- surface reaction CH₂CHCHCHO_ads → CH₂CHCHCO_ads + H_ads on single-crystal Rh(211): RPBE//rev-vdW-DF2 forward barrier E_a,fwd, referenced to the adsorbed reactant 1.20 eV
- reaction MoH(cyclo[CCHCHCHCH])(CO)3* → MoH(CO)3* + cyclo[CCHCHCHCH]* on Mo(110): r2SCAN+rVV10//rev-vdW-DF2 (remark: the same calculation in rev-vdW-DF2 missed its lab check; the barrier may be far too high, as the path may not begin at the reactant's lowest pose) forward barrier E_a,fwd, referenced to the adsorbed reactant 0.78 eV
- splitting of surface-bound Mo(NH)Br into surface-bound MoNBr and one hydrogen adatom on the (001) face of beta-Mo₂N terminated by molybdenum and nitrogen: optB88-vdW//rev-vdW-DF2 (remark: the same calculation in rev-vdW-DF2 missed its lab check) forward barrier E_a,fwd, referenced to the adsorbed reactant 1.08 eV
- SiBr₃N(CH₃)₂(ads) → SiBr₂N(CH₃)₂(ads) + Br(ads) on Si-terminated tetragonal MoSi₂(112): RPBE//rev-vdW-DF2 (remark: the reactant is unbound in this method, so this means little) forward barrier E_a,fwd, referenced to the adsorbed reactant 0.68 eV
- the reaction CH3CHCH* → CH3CHC* + H* on Al-terminated Al3Ti(110): optB88-vdW//rev-vdW-DF2 (remark: the same calculation in rev-vdW-DF2 missed its lab check) forward barrier E_a,fwd, referenced to the adsorbed reactant 0.41 eV
- RuO(C₆H₆)* dissociation into RuO* and C₆H₆* on Ru(0001): RPBE//rev-vdW-DF2 forward barrier E_a,fwd, referenced to the adsorbed reactant 0.30 eV
- dissociation step *Rh(CH₃)(CO)₂ → *Rh(CO)₂ + *CH₃ on the (110) facet of RhAl terminated by both Al and Rh: optB88-vdW//rev-vdW-DF2 (remark: the same calculation in rev-vdW-DF2 missed its lab check) forward barrier E_a,fwd, referenced to the adsorbed reactant 0.52 eV
- reaction (Cp)* → CHCHCHCHCH* on Co/Si-terminated CoSi(100): rev-vdW-DF2 (remark: this method missed its lab check; the barrier may be too low, as DFT didn't follow the whole path) forward barrier E_a,fwd, referenced to the adsorbed reactant 1.07 eV
- the reaction Ti(N(CH3)2)Cl2* → TiCl2* + N(CH3)2* on Si/Ti-terminated C54-TiSi2(131) (axes a < b < c): optB88-vdW//rev-vdW-DF2 (remark: the same calculation in rev-vdW-DF2 missed its lab check) forward barrier E_a,fwd, referenced to the adsorbed reactant 1.14 eV
- the reaction C2H4* → 2 CH2* on Ru/Si-terminated CsCl-type RuSi(110): rev-vdW-DF2 (remark: this method missed its lab check) forward barrier E_a,fwd, referenced to the adsorbed reactant 2.01 eV, transition-state energy referenced to the vapour-phase reactant 1.03 eV
- CH₃CH(CH₂)NCHCNC(CH₂)CH₂* → CH₃CH(CH₂)NCHCNCCH₂* + CH₂* step on the Ni-terminated (100) facet of δ-Ni₂Si, indexed with b < a < c: r2SCAN+rVV10//rev-vdW-DF2 (remark: the same calculation in rev-vdW-DF2 missed its lab check) forward barrier E_a,fwd, referenced to the adsorbed reactant 1.22 eV
- decomposition of the NO adsorbate to N and O adatoms on silicon-terminated tetragonal WSi₂(112): rev-vdW-DF2 (remark: this method missed its lab check; the surface itself rearranges) forward barrier E_a,fwd, referenced to the adsorbed reactant 0.19 eV